First-principles data

GLLB-SC predicts that monoclinic ordered MoSe₀.₅S₀.₂₅Te₁.₂₅ [No. 8] has a hole mass (harmonic mean over directions) of 1.565 m_e.

DFT-LDA predicts that a 2D sheet of monoclinic InGa₅Se₂S₄ [No. 8] (1 layer) (remark: doubtful) has a hole mass (harmonic mean over directions) of 2.560 m_e.

DFT (PBEsol) gives orthorhombic Rb₂PdF₃Br [No. 38] (remark: doubtful) a hole mass (harmonic mean over directions) of 2.458 m_e.

DFT-LDA predicts that 4H-CdBr₂ (remark: doubtful) has a hole mass (harmonic mean over directions) of 3.665 m_e.

r²SCAN+D4 gives tetragonal CdBeHg₂Te₄ [No. 121] a hole mass (harmonic mean over directions) of 0.145 m_e.

rVV10 predicts that a 2D sheet of orthorhombic InSb₃S₆ [No. 36] (2 layers) (remark: doubtful: two programs disagree under rVV10) has a hole mass (harmonic mean over directions) of 2.167 m_e.

DFT (r2SCAN) predicts that monoclinic CaZnAs [No. 12] has a hole mass (harmonic mean over directions) of 0.752 m_e.

DFT (PBEsol) predicts that MgZnCdHgTe4 [I-4] has a hole mass (harmonic mean over directions) of 0.164 m_e, a shear modulus (Hill average) of 15.30 GPa, a Young's modulus (Hill average) of 40.95 GPa, an elastic constant C11 of 54.25 GPa, an elastic constant C12 of 36.06 GPa and an elastic constant C13 of 35.85 GPa.